DFT results

Formula; Space group; Case; Functional; Remark; Result; measured
InGaAl2N4; P3m1; (11-20) surface, 6.5 Å film; SevenNet-l3i5 (machine-learned potential); -; surface energy 1.47 J/m²; -
rock-salt NaCl (110) surface; #225; 6.0 Å slab; PBE; -; electron affinity 2.08 eV; NaCl (Fm-3m): electron affinity 0.5 eV
Bi3SbSe3Te3; -; 2D sheet; r2SCAN; doubtful; ionization potential 5.91 eV; -
WGe2 (100) surface; #139; 8.4 Å slab; PBE; -; surface energy 1.86 J/m²; -
SnHfS3; #62; -; HSE06; -; computed smallest direct gap 1.486 eV; -
Mo6PtAl; Pm-3; -; PBEsol; -; lattice constant a 4.937 Å; -
NiAl2; #139; C_i[0], in the nickel-rich limit, using a cell of 27 atoms; PBEsol; -; defect formation energy 3.43 eV; -
FeB; -; thin film exposing the (001) face, thickness t ≈ 8 Å; revPBE; -; "density of states within about 0.2 eV of the Fermi level 0.626 states/eV per atom; spin polarisation near the Fermi level -36.87 %; largest spin moment on one atom 1.877 μB"; -